First-principles data

- VIr6Rh (P4/mmm), tantalum atom occupying a vanadium lattice site (Ta_V), 1 out of 4: PBEsol substitution energy E_sub -0.37 eV
- WMo5N6 (R32), antimony atom occupying a molybdenum lattice site (SbMo) (site 1 of 3), 1 out of 20: PET-MAD-S 1.6 (machine-learned potential) substitution energy E_sub 3.47 eV
- Ag2CuAsS4 (I-4), gold atom occupying a silver lattice site (AuAg) (site 1 of 2), 1 out of 8: r2SCAN substitution energy E_sub 0.67 eV
- NbTeBr3 (P2/c), selenium atom occupying a tellurium lattice site (SeTe), 1 out of 8: r²SCAN+D3(BJ) substitution energy E_sub -0.41 eV
- delafossite LaCuO2, sodium atom occupying a lanthanum lattice site (NaLa), 1 out of 8: SOGGA (remark: doubtful: it includes the strain energy of another functional's geometry) substitution energy E_sub 6.84 eV
- Sc3ZrSn2N2 (P3m1), molybdenum atom occupying a zirconium lattice site (MoZr), 1 out of 4: PBEsol substitution energy E_sub 2.28 eV
- TiNb2Al2 (P4/mbm), hafnium atom occupying a titanium lattice site (HfTi), 1 out of 6: SevenNet-l3i5 (machine-learned potential) substitution energy E_sub -0.10 eV
- chalcopyrite ZnSiAs2 (I-42d), gallium atom occupying a silicon lattice site (GaSi), 1 out of 8: PBEsol substitution energy E_sub 0.16 eV